First-principles data

[AM05] LaNi2Ge2 (I4/mmm), (100) surface, 8.3 Å film: average DOS within approximately ±0.2 eV of the Fermi level = 0.670 states/eV per atom
[DFT (LDA)] HgBrI (P-4m2) (remark: doubtful: it includes the strain energy of another functional's geometry): formation energy per atom = -0.67 eV atom⁻¹
[WC] rock-salt CaTe (Fm-3m): calculated direct gap E_g,dir = 2.746 eV
[DFT (r2SCAN)] Al2NP (P3m1), (11-20) facet, slab thickness = 7.0 Å: ionization energy = 5.54 eV